Calculated properties

Task: estimate the GGA-PBEsol result for fluorite-type PtAl2 (Fm-3m).
Answer: density of states N(E) averaged over approximately E_F ± 0.2 eV 0.395 states/eV per atom and mean magnitude of the group velocity on the Fermi surface 9.903 10⁵ m/s

Task: estimate the PET-OMat-S (machine-learned potential) result for tetragonal ZnBeTe2 (P-4m2) (+1.6% uniaxial strain along [110]).
Answer: κ_l,avg (300 K) 16.66 W m⁻¹ K⁻¹, phonon thermal conductivity perpendicular to the c-axis at room temperature 17.74 W m⁻¹ K⁻¹, c-axis phonon thermal conductivity κ_ph at room temperature 14.51 W m⁻¹ K⁻¹ and isotopically pure lattice thermal conductivity κ_pure at room temperature, averaged over x, y and z 18.04 W m⁻¹ K⁻¹

Task: estimate the GGA-PBEsol result for rhombohedral Ga5AlN6 (R3).
Answer: bulk elastic modulus 191 GPa

Task: estimate the GGA-PBEsol result for monoclinic B5P2AsSb2 (C2).
Answer: mean atomic volume 14.2 Å³/atom

Q: What does HSE give for rhombohedral MoTa2N3 (R32)?
A: The mean atomic volume is 10.4 Å³/atom.

Task: estimate the r²SCAN result for rhombohedral CsIF6 (cesium hexafluoroiodate(V)) (R-3) (+1% biaxial strain in the (10-10) plane).
Answer: lowest zone-centre optic mode frequency (negative when imaginary) -81.04 cm-1, mean electronic dielectric constant ε_∞ 2.313 and directionally averaged long-wavelength refractive index 1.521

Task: estimate the r²SCAN result for orthorhombic GeSi5C2 (Pmm2).
Answer: mean atomic volume 14.9 Å³/atom

Task: estimate the HLE16 result for orthorhombic PdRb2Se2 (Immm).
Answer: mean electronic dielectric constant ε_∞ 5.466 and directionally averaged long-wavelength refractive index 2.338

Q: What does r2SCAN+rVV10 give for orthorhombic MoMn2 (Fmmm) (remark: doubtful)?
A: The mean atomic volume is 14.2 Å³/atom.

Task: estimate the PET-OMat-S (machine-learned potential) result for tetragonal SnZn3Te4 (I-42m).
Answer: lowest zone-centre optic mode frequency (negative when imaginary) 34.39 cm-1

Q: What does PET-OMAD-S (machine-learned potential) give for monoclinic ZrCu2S3 (C2/m)?
A: The bulk elastic modulus is 55 GPa.

Task: estimate the GGA-PBEsol result for orthorhombic SnCuAu4 (Cmmm) (remark: without LO-TO splitting).
Answer: top zone-centre optical mode 158 cm-1